Simulation summary

With r2SCAN+U, we obtain for CuZnSi2O6 (C2/c) an average QTAIM charge of Cu of 1.32 e, an average QTAIM charge of Zn of 1.37 e, an average QTAIM charge of Si of 3.33 e and an average QTAIM charge of O of -1.56 e. With r2SCAN meta-GGA, we obtain for Sc3Rh2PdSn3 (P-62m) a ρλ along the worst axis of 55.1 ×10⁻¹⁶ Ω m². Calculations on Y2Pd2Bi (P4/mbm) with r2SCAN meta-GGA yield a reflectivity at 450 nm of 52 %, a reflectivity at 550 nm of 51 %, a reflectivity at 633 nm of 52 % and a reflectivity at 650 nm of 52 %. With r2SCAN meta-GGA, we obtain for BiInGeO5 (C2/c) a density of 7.31 g/cm3. Calculations on C15 GdFe2 (Fd-3m) with r2SCAN meta-GGA yield a ħω_p of 3.26 eV, a r.m.s. Fermi speed of 2.85 ×10⁵ m/s, a product of electrical resistivity ρ and carrier mean free path λ of 15.6 ×10⁻¹⁶ Ω m² and a transport spin polarization of -32 %. Calculations on VCr3Mn4 (Pmmm) with r2SCAN+SOC yield an orbital moment of V for c-axis magnetisation of -0.021 μ_B and an orbital magnetic moment of vanadium with spins along the b axis of -0.021 μ_B. Calculations on HfTiON2 (I4mm) with r2SCAN meta-GGA yield an E_hull of 116 meV per atom, a cohesive energy of 6.97 eV atom⁻¹, a density of 5.73 g/cm3 and a formation enthalpy with spin-orbit coupling of -2.273 eV atom⁻¹. With r2SCAN+U, we obtain for Zn3MnFe8O16 (P-4m2) an elastic stiffness constant C11 of 291 GPa, an elastic stiffness constant C12 of 105 GPa, an elastic stiffness constant C13 of 147 GPa, an elastic stiffness constant C33 of 250 GPa, an elastic stiffness constant C44 of 91.4 GPa and an elastic stiffness constant C66 of 50.2 GPa. Calculations on K2PuO2F4 (C2/m) with r2SCAN shifted to the HSE06 gap yield a 589 nm refractive index for polarization 41° off the c-axis of 1.52, an index of refraction along b at a wavelength of 589 nm of 1.56 and a refractive index at 589 nm for light polarized at 43° to a of 1.77. With r2SCAN meta-GGA, we obtain for Fe3RhIr2 (Cmmm) a per-atom electron population of the occupied Fe(3d) states of 6.4, an occupied Fe 3d band center relative to the Fermi level of -4.19 eV, a per-atom electron population of the occupied Rh(4d) states of 8.4, an occupied Rh 4d band center relative to the Fermi level of -3.30 eV, a per-atom electron population of the occupied Ir(5d) states of 8.1 and an occupied Ir 5d band center relative to the Fermi level of -3.74 eV. Calculations on MnSb2Te4 (C2/m) with r2SCAN+rVV10 yield a minimum manganese–tellurium bond distance d_min of 2.79 Å and a minimum antimony–tellurium bond distance d_min of 2.84 Å. With r2SCAN+rVV10, we obtain for RbAg2IrCl6 (R-3) an average Bader volume of Rb of 28.2 Å^3, an average Bader volume of Ag of 19.9 Å^3, an average Bader volume of Ir of 14.7 Å^3 and an average Bader volume of Cl of 27.6 Å^3. Calculations on the 119Sn Mössbauer spectrum of Y2Ru2Sn (C2/c) with r2SCAN meta-GGA yield an isomer shift (IS) at the Sn site relative to CaSnO3 or SnO2 of 1.64 mm/s, a ΔE_Q(Sn) of 1.18 mm/s, a main component V_zz of the EFG tensor at Sn of -14.2 ×10²¹ V/m² and an EFG asymmetry parameter η at the Sn site of 0.06. With r2SCAN+rVV10, we obtain for C9H10ClN3O5Ru (P-1) a minimum ruthenium–chlorine bond distance d_min of 2.46 Å. Calculations on RaCaMgP2 (Cmc21) with r2SCAN+rVV10 yield an enthalpy of formation of -1.21 eV atom⁻¹. With r2SCAN meta-GGA, we obtain for Ba3Ca2Ge2N6 (C2/c) an effective mass of electrons of 0.40 m0. With r2SCAN meta-GGA, we obtain for Cu3AgZn2 (C2/m) an enthalpy of formation of -0.03 eV atom⁻¹. With r2SCAN meta-GGA, we obtain for Mg8In2Ga3 (Cmmm) a L* (CIELAB colour) of 86, an a* coordinate in CIELAB color space of 1, a b* of -3 and a CIE 1976 a,b chroma of 3. With r2SCAN meta-GGA, we obtain for NbZnAl2 (I-4m2) an imaginary part of the dielectric constant due to interband transitions at 3 eV of 16 and an imaginary part of the dielectric constant due to interband transitions at 5 eV of 18. Calculations on Ba5PdAg2 (C2/c) with r2SCAN meta-GGA yield an average QTAIM charge of Ba of 0.96 e, an average QTAIM charge of Pd of -1.63 e and an average QTAIM charge of Ag of -1.58 e. With r2SCAN meta-GGA, we obtain for Ca2As3 (P2/c) an elastic stiffness constant C11 of 80.6 GPa, an elastic stiffness constant C12 of 36.6 GPa, an elastic stiffness constant C13 of 21.3 GPa, an elastic stiffness constant C22 of 87.1 GPa, an elastic stiffness constant C23 of 21.9 GPa and an elastic stiffness constant C33 of 87.1 GPa. With r2SCAN meta-GGA, we obtain for Rh4Ir4Pt5 (I4/m) an average Bader volume of Rh of 13.2 Å^3, an average Bader volume of Ir of 14.6 Å^3 and an average Bader volume of Pt of 15.3 Å^3. Calculations on Ca5Ag12Zn2 (C2/m) with r2SCAN meta-GGA yield an enthalpy of formation of -0.17 eV atom⁻¹. Calculations on KMnBr2F (P4/mmm) with r2SCAN+U+rVV10 shifted to the HSE06 gap yield a refractive index for 589 nm light polarised normal to the c axis of 1.84 and a real part of the refractive index for E ∥ c at 589 nm of 1.70. Calculations on Zr6PtBi2 (P-62m) with r2SCAN meta-GGA yield a Zr 4d projected DOS at the Fermi level (states/eV per Zr atom) of 0.82, a Pt 5d projected DOS at the Fermi level (states/eV per Pt atom) of 0.18, a Bi 6s projected DOS at the Fermi level (states/eV per Bi atom) of 0.006 and a Bi 6p projected DOS at the Fermi level (states/eV per Bi atom) of 0.056. With r2SCAN+rVV10, we obtain for C14H18Cl2N2Pt (P21/c) an effective mass of electrons along the ab-plane normal of 3.7 m0, an electron effective mass along [010] of 10 m0 and an electron effective mass along a of 30 m0. Calculations on Ra2SiSe2S2 (P21/m) with r2SCAN+rVV10 yield an enthalpy of formation of -1.78 eV atom⁻¹. With HSE06 hybrid DFT, we obtain for RbAgBiCl6 (C2) a theoretical energy gap of 1.54 eV. Calculations on Ba2RuZnN (P4/mmm) with r2SCAN+rVV10 yield a L* (CIELAB colour) of 80, an a* coordinate in CIELAB color space of -2, a b* of 9 and a CIE 1976 a,b chroma of 10. With r2SCAN+rVV10, we obtain for AuGaCl5 (C2/c) an average QTAIM charge of Au of 0.70 e, an average QTAIM charge of Ga of 1.64 e and an average QTAIM charge of Cl of -0.47 e. With r2SCAN meta-GGA, we obtain for LaRhPdAs2 (P4/nmm) an absorption cross section per particle volume (C_abs/V) for a small sphere immersed in water, 400 to 700 nm of 18 μm²/μm³ and an absorption cross section per particle volume (C_abs/V) for a small sphere immersed in water, 700 to 1350 nm of 8.0 μm²/μm³. With r2SCAN meta-GGA, we obtain for Ni7Si2Sb (I4/mmm) an average QTAIM charge of Ni of -0.21 e, an average QTAIM charge of Si of 0.60 e and an average QTAIM charge of Sb of 0.26 e.